Calculated properties

HSE06 ΔSCF on r2SCAN+rVV10 geometries run on pristine p(2×2)-reconstructed Ge(100) with buckled dimers, surface Ge atom (bonded to 3 Ge, and to Ta of the adsorbate; 0.2 Å below the adsorbate-free surface's top heavy atom) beside the adsorbed product of the step Ta(NMe2)5 → Ta(NMe2)4* + NMe2*, θ = 0.78 nm⁻² (remark: its lab check passed, but had no case like this; a 3p hole stands in for the 3d one; the product may have lower forms) finished: core-level Ge 3d5/2 binding energy (from the vacuum level of the adsorbate-free surface, calibrated to one measured line) = 33.67 eV, core-level Ge 3d5/2 binding-energy shift (relative to the substrate's own line) = -0.15 eV
r2SCAN with a full core hole run on a-Ga-Zn-O (cation ratio Ga:Zn = 1:5), O atom (neighbours Zn at 1.92 Å (which has 4 O), Zn at 1.96 Å (4 O), Zn at 2.04 Å (5 O), Zn at 2.07 Å (4 O)), non-defective cell, melt-quench realization 3, spectrum broadened by 1 eV, photon energies calibrated using the experimental ZnO peak (remark: not checked against measurements; a learned potential made the glass) finished: peak cross-section of the O K-edge absorption (1st of 2 peaks) = 1.05 Mb, peak cross-section of the O K-edge absorption (2nd of 2 peaks) = 0.40 Mb
LC-ωPBE-D3(BJ)/SMD//B3LYP-D4 run on Si-C bond rupture in the Si(OH)3-C6H5 model cluster by acid hydrolysis with H3O⁺(aq), representing a pristine or plasma-processed low-k film, microsolvated by 3 additional H2O, c(etchant) = 1 mol/L, direct path without an adduct (remark: this method missed its lab check; probably too high, as the hydronium must stay beside the bond) finished: Gibbs energy barrier at 25 °C (largest rise from the reactants or any minimum reached first) = 134.1 kJ/mol, log10 of the Eyring rate per bond in s⁻¹ (25 °C, 1 mol/L of etchant) = -10.7
ωB97M-V/C-PCM//B3LYP-D4 run on the aqueous cleavage of the Si-H bond of SiH2(GeH3)-H (a cluster model of SiGe) by acid hydrolysis with H3O⁺, 3 further explicit waters, etchant at 1 mol/L, direct path with no adduct (remark: this method missed its lab check; probably too high, as the hydronium must stay beside the bond) finished: Gibbs energy of the reactant complex relative to the separated reactants (25 °C) = 47.6 kJ/mol, Gibbs energy of the transition state relative to the separated reactants (Si-O forms, Si-H breaks and 3 H transfers, 25 °C) = 131.3 kJ/mol, Gibbs energy of the product complex relative to the separated reactants (25 °C) = -4.9 kJ/mol
HSE06 ΔSCF on r2SCAN geometries run on amorphous In-Ga oxide (In:Ga = 1:1), O atom (neighbours Ga at 1.84 Å (which has 4 O), In at 2.03 Å (6 O), In at 2.08 Å (5 O); 2.5 Å from the defect) at interstitial H (charge -1; as H on metal; nearest metals In at 1.8 Å, In at 2.2 Å, In at 2.5 Å, Ga at 3.0 Å and Ga at 3.2 Å) (remark: not checked against measurements; a learned potential made the glass; usually not the lowest form at this charge; without the cell's charged background, about 0.2 eV higher per unit of positive charge) finished: core-level O 1s binding-energy shift (relative to its element's mean in the defect-free film) = 0.10 eV
PBEsol run on diamond(100)-(2×1), with one H on each dimer atom, band of the C-H stretch of CH bonded to three C (16 modes per cell), A_cell = 1.0 nm² finished: harmonic wavenumber (intensity-weighted mean) = 2957 cm-1
r2SCAN+rVV10 run on wurtzite Zn0.67Mg0.33O with Sc on 12.5% of the cation sites and compensating vacancies on 6.25% of the cation sites, stress-free, one quasi-random Zn23Mg16Sc6O48 cell (remark: not checked against measurements) finished: lattice constant a = 3.341 Å, lattice constant c = 4.899 Å
RPBE run on sulfur segregated at the Mo(110)∥N-terminated wz-AlN(000-1) coincidence interface, 1 solute per 0.84 nm², 6:5 surface unit cell match, twist angle 19.5°, AlN strain 1.4% and -0.6% (remark: the same calculation in r2SCAN missed its lab check; an idealized interface, with no sites tried inside the AlN) finished: Rice-Wang change in the work of separation per solute atom (negative if embrittling) (solute on the Mo fracture surface) = -2.05 eV
PBEsol run on interstitial O at the asymmetric 52.2° grain boundary (3 -4 0)/(2 -11 10) (Σ75) in CsCl-type NiAl, site ranked 45 of 141 from the most stable by a learned potential, 0.81 solute atoms per nm² (remark: not checked against measurements; counted from an added atom in the bulk, though it's lower there on a host's site) finished: segregation energy from an interstitial site in bulk NiAl (negative if bound) = -0.86 eV
r2SCAN+rVV10 run on bare monoclinic HfO2(-111), band of the C-H stretch of CH3 bonded to N (the lower in wavenumber of 2 such; one mode per cell) at the reacting site after the step SiMe2(NMe2)2 → SiMe2(NMe2)* + NMe2*, 1.3 nm² cell (remark: not checked against measurements; the product may have lower forms) finished: infrared intensity (per cell, field normal to the surface) = 4.8 km/mol
optB86b-vdW on r2SCAN geometries run on TiSi (titanium monosilicide) in Pnma, Ge diffusing by the vacancy mechanism, Si-site substitution plus Si vacancy, b < c < a cell convention (remark: not checked against measurements; activation energies built on it missed their lab check) finished: migration barrier (along [100]) = 2.98 eV, upper bound on the migration barrier (in all three dimensions) = 3.01 eV, top of the highest hop in which the guest moves (above the lowest guest-vacancy pair) = 2.59 eV
r2SCAN run on amorphous InGaZnO4 (cooled at 3 K/ps), Zn atom (bonded to 4 O; 3.73 Å from the defect) at an O vacancy with one H 4.4 Å away (charge +1; as H on metal; the missing O was bonded to 2 Ga and 1 Zn; the metals nearest to the vacant site are Ga at 1.8 Å, Ga at 2.0 Å, Zn at 2.7 Å, Zn at 2.9 Å and Zn at 3.2 Å) (remark: such values missed their lab check; a learned potential made the glass) finished: quadrupole coupling C_Q of ⁶⁷Zn = -21.9 MHz, field-gradient asymmetry η = 0.23
rev-vdW-DF2//r2SCAN+rVV10 run on (10-10)-oriented β-Si3N4 covered by NH2 and NH species at respective areal densities of 4.5 and 4.5 per nm², etch step (*N)3SiF + H2O(g) → (*N)2SiF(OH) + *NH (H2O breaking the Si-N back bond), 1.32 nm² slab model (remark: not checked against measurements) finished: adsorption energy before reaction (negative if bound) = -0.65 eV, reaction energy (from the separated reactants to the product, at the best site found) = -0.35 eV
RPBE//r2SCAN+rVV10 run on bare MgO(100), reaction Mg* + 2 CH3SH(g) → Mg vacancy holding 2 H + Mg(SCH3)2(g) at a top Mg atom (originally bonded to 5 O), 1.41 nm² cell (remark: r2SCAN+rVV10 missed its lab check on which materials etch) finished: overall reaction energy per atom removed = 2.50 eV
r2SCAN+rVV10 run on Ru(0001) with hcp-site O at one-quarter-monolayer coverage in a (2×2) arrangement, band of the C-C stretch of CH3 bonded to C (2 modes per cell) at the reacting site after the step ZnEt2 → ZnEt* + Et*, A_cell = 1.0 nm² (remark: the product may have lower forms) finished: mean length of the stretching bonds = 1.521 Å, Cartesian force constant between the bond's two atoms (along the bond) = 18.4 eV/Å²
r2SCAN-D4/SMD//B3LYP-D4 run on Si–H bond cleavage in Si(OH)3-H via acid hydrolysis with H3O⁺ in water, extra explicit waters: 3, etchant: 1 M, mechanism: associative (remark: this method missed its lab check; probably too high, as the hydronium must stay beside the bond) finished: Gibbs energy of the reactant complex relative to the separated reactants (25 °C) = 21.7 kJ/mol, Gibbs energy of the first intermediate relative to the separated reactants (adduct, 25 °C) = 61.9 kJ/mol, Gibbs energy of the second intermediate relative to the separated reactants (adduct, 25 °C) = 58.7 kJ/mol, Gibbs energy of the third transition state relative to the separated reactants (Si-H breaks and 2 H transfers, 25 °C) = 99.6 kJ/mol
HSE06 on r2SCAN geometries run on amorphous InGaZnO_x (In/Ga/Zn molar ratio 2/3/1), O atom (bonded to 2 Ga and 1 Zn; 3.62 Å from the defect) at an O vacancy (charge 0; the missing O was bonded to 3 In; nearest metals In at 1.8 Å, In at 2.0 Å, In at 2.5 Å, Zn at 3.4 Å and Ga at 3.5 Å) (remark: such values missed their lab check; a learned potential made the glass) finished: quadrupole coupling C_Q of ¹⁷O = 5.20 MHz
harmonic transition-state theory on RPBE//rev-vdW-DF2 run on SiH3Cl* → SiH2Cl* + H* on Co/Si-terminated CoSi(100) with 3.2 Me-amd per nm², 1.56 nm² cell, Me-amd: N,N'-dimethylacetamidinate (remark: the layer rearranges into a lower form than its reference; the layer has a lower arrangement that the search missed; the surface itself rearranges; the layer rearranges into a higher form than its reference, and a lower one may exist) finished: log10 of the backward rate constant in s⁻¹ (300 °C, per site at unit coverages) = 7.3
r2SCAN run on a-Ga-Zn-O (cation ratio Ga:Zn = 1:2), O atom (bonded to 1 Ga and 2 Zn; 2.71 Å from the defect) at an O vacancy holding one H (charge -1; as H on metal; the missing O was bonded to 4 Zn; nearest metals Zn at 1.8 Å, Zn at 1.8 Å, Zn at 2.0 Å, Zn at 2.2 Å and Ga at 3.1 Å) (remark: not checked against measurements; a learned potential made the glass; it may ionize in a larger cell; metals trap two of the electrons, and in HSE06 such forms are almost never as stable as charge +1; without the cell's charged background, about 0.2 eV higher per unit of positive charge; with the core hole its sign may differ) finished: initial-state O 1s binding-energy shift (relative to its element's mean in the defect-free film) = -0.22 eV, initial-state O 1s binding-energy shift (relative to the same atom without the defect) = -0.25 eV
HSE06 run on SiO2 on Si0.75Ge0.25(110) coherently strained to Si, Si dangling bond (backed by three Si, a centre of the Pb family) with P in place of the Si near the interface, depth in Si0.75Ge0.25 = 0.8 Å, relative to interface 2 (remark: one site in one model; not checked against measurements) finished: passivation reaction energy (negative if exothermic) exchanging atoms with black P and Si (Fermi level at mid-gap of Si0.75Ge0.25) = -1.47 eV
PBEsol at r2SCAN's lattice run on wurtzite GaN in P63mc, O on N's site next to interstitial F, charge 0, Cs symmetry, local vibrational mode: the 3rd highest of 5, mainly a stretch of Ga-F, in a phonon gap (remark: its lab check passed, but had no case like this) finished: harmonic wavenumber (72-site cell, one k-point) = 432 cm-1
PBEsol run on Al2La in Fd-3m, random distribution of lanthanum vacancies, 5.9 defects per 100 lattice sites, i.e. 18% of the La sublattice finished: typical distance from La to the nearest La = 3.50 Å, typical distance from La to the nearest Al = 3.23 Å, typical distance from Al to the nearest Al = 2.79 Å
r2SCAN run on In2O3 in the amorphous state, 19 non-hydroxyl O atoms (those within 4 Å of the defect) at an O vacancy holding two H (charge +2; as one H on metal and a hydroxyl; the missing O was bonded to 4 In; nearest metals In at 2.1 Å, In at 2.1 Å, In at 2.4 Å, In at 2.6 Å and In at 3.5 Å) (remark: not checked against measurements; a learned potential made the glass; without the cell's charged background, about 0.2 eV higher per unit of positive charge) finished: mean initial-state O 1s binding-energy shift (relative to the same atoms without the defect) = 0.19 eV
r2SCAN-D4/SMD//B3LYP-D4 run on H3PO4-facilitated reaction of water with SiF3-H that breaks the Si–H bond in aqueous solution, extra explicit waters: 3, etchant: 1 M, mechanism: associative (remark: this method missed its lab check) finished: Gibbs energy barrier at 25 °C (largest rise from the reactants or any minimum reached first) = 59.6 kJ/mol, log10 of the Eyring rate per bond in s⁻¹ (25 °C, 1 mol/L of etchant) = 2.4